Calculated properties

Task: estimate the HSE06-D3(BJ)//r2SCAN+rVV10 result for the reaction O-H* + Hf(OiPr)4 → O-Hf(OiPr)3* + iPrOH (Hf(OiPr)4 = tetraisopropoxohafnium) at a full inhibitor layer of aniline (bound by aniline + OH* → C6H6N* + H2O; 4.2 per nm²), less one molecule per cell, on a-HfO$_{2}$ with an OH site density of 6.7 sites/nm² (supercell area of 1.19 nm²) (remark: not checked against measurements; crowded by its periodic images; from a constrained structure, not a true saddle; one patch of a glass that a learned potential made; the true top may be higher).
Answer: reaction barrier from the adsorbed state 1.08 eV

Task: estimate the r2SCAN+rVV10 result for the reaction MoO2Cl2 → MoO2Cl* + Cl* at a full inhibitor layer of hexafluoroacetylacetone (enol) (bound by Hhfac → C5HO2F6* + ½ H2; 2.8 per nm²), less one molecule per cell, on pristine TiN(100) (supercell area of 1.78 nm²).
Answer: d$_{TS}$(Mo–Cl), reacting atoms 2.92 Å, d$_{TS}$(Mo–Ti), reacting atoms 2.66 Å and d$_{TS}$(Cl–Ti), reacting atoms 2.56 Å